Computed values

Crystal  Case  Functional  Remark  Oxygen K-edge absorption threshold shift ΔE relative to the same atom in the absence of the defect [eV]  O K-edge XAS centroid shift vs. the same atom in the defect-free structure [eV]
non-crystalline In–Ga–Zn oxide with [In]:[Ga]:[Zn] = 5:1:6  O atom (neighbours Zn at 1.96 Å (which has 3 O), Zn at 1.97 Å (4 O), In at 2.11 Å (5 O), In at 2.16 Å (5 O); 2.71 Å from the defect) at an O vacancy (charge 0; the missing O was bonded to 2 In and 2 Zn; nearest metals Zn at 1.7 Å, In at 1.8 Å, In at 2.0 Å, Zn at 2.4 Å and Zn at 3.1 Å)  r²SCAN with half a core hole  such values missed their lab check; a learned potential made the glass  -0.03  -0.14
amorphous In-Zn mixed oxide with a molar In-to-Zn ratio of 1:3  O atom (of a hydroxyl; neighbours Zn at 2.02 Å (which has 4 O), In at 2.23 Å (6 O), In at 2.50 Å (6 O); H at 0.993 Å; 0.99 Å from the defect) at interstitial H (charge +1; as a hydroxyl; nearest metals Zn at 2.1 Å, Zn at 2.4 Å, In at 2.6 Å, In at 2.7 Å and Zn at 2.7 Å)  r²SCAN with half a core hole  such values missed their lab check; a learned potential made the glass; includes a lasting rearrangement of the glass  1.06  0.96